DFT results

Formula	Space group	System	Method	Remark	Result
Mg2LaPd2	I4/mmm	(100) surface, 6.2 Å film	HSE06	doubtful	density of states within about 0.2 eV of the Fermi level 0.281 states/eV per atom
(10-10)-oriented Zr6SiSb2 surface	P-62m	thickness t = 6.5 Å	PBEsol	-	density of states within about 0.2 eV of the Fermi level 1.023 states/eV per atom
(100)-oriented Zn3Pt surface	I4/mmm	thickness t = 5.7 Å	r2SCAN	doubtful	density of states within about 0.2 eV of the Fermi level 0.268 states/eV per atom
(11-20)-oriented TiZr2HfN4 surface	P-6m2	thickness t = 6.2 Å	r2SCAN	-	density of states within about 0.2 eV of the Fermi level 0.476 states/eV per atom
Al5CoRh4	P4/mmm	-	HISS	-	density of states within about 0.2 eV of the Fermi level 0.154 states/eV per atom; spin polarisation near the Fermi level 40.20 %; largest spin moment on one atom 1.443 μB
BaGa2Al4	Cmmm	-	HSE06	doubtful	density of states within about 0.2 eV of the Fermi level 0.263 states/eV per atom
(001)-oriented MoNbSi surface	Pnma	thickness t = 4.0 Å	PBEsol	-	density of states within about 0.2 eV of the Fermi level 1.022 states/eV per atom
Zr6GeSb2	P-62m	-	r2SCAN+SOC	-	density of states within about 0.2 eV of the Fermi level 0.374 states/eV per atom
Mg6Si2N	Fm-3m	-	r2SCAN	-	density of states within about 0.2 eV of the Fermi level 0.405 states/eV per atom
(110)-oriented LaMg4Ca3 surface	P4/mmm	thickness t = 8.3 Å	PBEsol	doubtful	density of states within about 0.2 eV of the Fermi level 1.180 states/eV per atom
(100)-oriented Sc2La2Ge2N surface	I4/mmm	thickness t = 10.9 Å	HSE06	-	density of states within about 0.2 eV of the Fermi level 0.420 states/eV per atom
TiPt2Al4	R-3m	(11-20) surface, 10.7 Å film	PBEsol	-	density of states within about 0.2 eV of the Fermi level 0.494 states/eV per atom; largest spin moment on one atom 0.000 μB
NiFe2Mn	P3m1	-	MS0	-	density of states within about 0.2 eV of the Fermi level 0.843 states/eV per atom; mean Fermi velocity 3.067 10⁵ m/s; spin polarisation near the Fermi level -60.24 %; largest spin moment on one atom 3.610 μB
SrMgPd2Ga	I-4m2	-	r2SCAN+SOC	-	density of states within about 0.2 eV of the Fermi level 0.443 states/eV per atom
(10-11)-oriented Co3Fe4 surface	R-3m	thickness t = 10.1 Å	r2SCAN	-	density of states within about 0.2 eV of the Fermi level 0.421 states/eV per atom; spin polarisation near the Fermi level -30.98 %; largest spin moment on one atom 3.209 μB
(11-20)-oriented Zn2YbAs2 surface	P-3m1	thickness t = 6.2 Å	PBEsol	-	density of states within about 0.2 eV of the Fermi level 2.152 states/eV per atom